First-principles data

| Crystal | Symmetry | Case | Theory | Remark | Result |
|---|---|---|---|---|---|
| Cr2Ga2S5 | P63/mmc, #194 | - | rev-vdW-DF2 | - | volume 18 Å³/atom |
| Cs2SnCl2At2 | I4/mmm, #139 | - | PBEsol | - | bulk modulus 15 GPa |
| SnHg3S4 | P-43m, #215 | +1% isotropic strain within the (001) plane | evGW0@PBEsol | - | calculated smallest direct gap 1.548 eV |
| BePb4S3Se2 | I4/mmm | - | r2SCAN | - | volume 27 Å³/atom |
| Sr4CaHg | P4/mmm, #123 | - | r2SCAN-L | - | volume 45 Å³/atom |
| VRuFePt | Pmmm, #47 | - | WC | doubtful | density of states within about 0.2 eV of the Fermi level 0.877 states/eV per atom; mean Fermi velocity 3.388 10⁵ m/s; spin polarisation near the Fermi level -9.94 %; largest spin moment on one atom 2.306 μB |
| CaPt2Al | P4/mmm, #123 | - | SevenNet-l3i5 (machine-learned potential) | without LO-TO splitting | top optical phonon 285 cm-1 |
| Au5In4Bi | P3m1 | - | r2SCAN | - | energy of formation -0.1 eV/atom |
| SrPdGa | P-62m, #189 | - | PET-OMat-S (machine-learned potential) | - | lowest optical phonon at the zone centre (negative if imaginary) 37.96 cm⁻¹ |
| tetradymite-type Bi2Te2Se | - | uniaxial strain ∥ [1-100]: +1.5% | r2SCAN+D3(BJ) | - | energy relative to the unstrained cell 1.328 meV/atom; uniaxial stress, positive in tension 0.866 GPa |
| CdCr2VO6 | R3, #146 | ordered, space group R3, 38% unlike pairs | r2SCAN | - | energy of formation -2.2 eV/atom |
| Cs3RhH6 | Fm-3m, #225 | - | HSE06 | - | mean electron mass 0.49 m_e |
| Ge6SiC | P3m1, #156 | -3.6% biaxial strain in (0001), no Poisson relaxation | LDA | - | density of states within about 0.2 eV of the Fermi level 0.094 states/eV per atom |
| Au2InSn | Pmmn, #59 | starting from the P21/m structure | optB88-vdW | doubtful: it includes the strain energy of another functional's geometry | energy relative to the Pmmn structure -0.020 meV/atom |
| SbGaO2Se | P4mm | +0.75% biaxial strain in the (001) plane | HSE06 | - | strain normal to the (001) plane -0.588 % |
| Ag5CoSn2 | R3m, #160 | - | AM05 | - | density of states within about 0.2 eV of the Fermi level 0.494 states/eV per atom; spin polarisation near the Fermi level -27.58 %; largest spin moment on one atom 0.924 μB |
| PbCuTiH6 | F-43m, #216 | - | r2SCAN | - | net moment 0.1 μB/atom |
| CaGa2S4 | I422, #97 | - | MACE-MPA-0 (machine-learned potential) | - | energy of formation -1.1 eV/atom |
| Mg3Hg3Se4Te2 | P3m1, #156 | - | PBEsol | - | elastic constant C44 11.46 GPa; Poisson's ratio (Hill average) 0.365; longitudinal speed of sound in a polycrystal 3.274 km/s; transverse speed of sound in a polycrystal 1.511 km/s; elastic Debye temperature 163.8 K |
| Ba4TiRu3O12 | R-3m | at 5 GPa | r2SCAN | - | volume 13 Å³/atom |
| SbGa3P2As2 | R3m | - | GFN1-xTB (tight binding) | - | volume 24 Å³/atom |
| Cs3Rb2CuBiSb | R3m, #160 | - | LC-ωPBE | - | calculated smallest direct gap 5.597 eV |
| Li7In | P-1, #2 | - | PBEsol | - | density of states within about 0.2 eV of the Fermi level 0.388 states/eV per atom; shear modulus (Hill average) 9.89 GPa; Young's modulus (Hill average) 25.33 GPa; Poisson's ratio (Hill average) 0.281; longitudinal speed of sound in a polycrystal 4.230 km/s; transverse speed of sound in a polycrystal 2.335 km/s |
| S | P3221, #154 | +1.5% isotropic strain within the (11-20) plane | r2SCAN | - | calculated smallest direct gap 2.567 eV |